DFT-PBE predicts that Na2AgSn (P6_3/mmc) (+0.75% strain applied along the [0001] axis) has a volume of 26.8 Å³ per atom.

DFT (LDA) gives MnFePt6 (P4/mmm) a density of states within about 0.2 eV of the Fermi level of 0.885 states/eV per atom, a spin polarisation near the Fermi level of -2.45 % and a largest spin moment on one atom of 3.762 μB.

PBE+U gives CsTl2FeF6 (Fm-3m) a net moment of 0.50 μB per atom.

DFT-PBE gives Hf3W3Zr2C4 (P3m1) (remark: doubtful: it includes the strain energy of another functional's geometry) an energy of formation of -0.24 eV per atom.

LAK gives SnGeSi6 (R3m) (remark: doubtful: it includes the strain energy of another functional's geometry) an energy of formation of 0.10 eV per atom.

MACE-MPA-0 (machine-learned potential) gives Hf2GeSiO8 (I-4) a shear modulus (Hill average) of 96.48 GPa, a Young's modulus (Hill average) of 252.9 GPa, an elastic constant C11 of 411.2 GPa, an elastic constant C12 of 168.2 GPa, an elastic constant C13 of 140.2 GPa and an elastic constant C33 of 312.0 GPa.

PET-OMAD-S (machine-learned potential) predicts that PdAu4Cu3Sn4 (C2/m) has a bulk modulus of 108 GPa.

DFT-PBE gives Rb6InAlO6 (Cm) a calculated band gap of 1.92 eV.

DFT (r2SCAN) predicts that ZrCo3B2 (P6/mmm) (remark: without LO-TO splitting) has a top optical phonon of 659 cm⁻¹.

MACE-MPA-0 (machine-learned potential) gives InSnTe2 (P4/mmm) (remark: without LO-TO splitting) a top optical phonon of 81 cm⁻¹.

DFT (LDA) predicts that ordered Hf0.25Zr0.75O2 (Pmm2) has a calculated band gap of 4.03 eV.

PET-OMAD-S (machine-learned potential) gives In3AlP3As (P1) an energy relative to the Cm order of 0.753 meV/atom.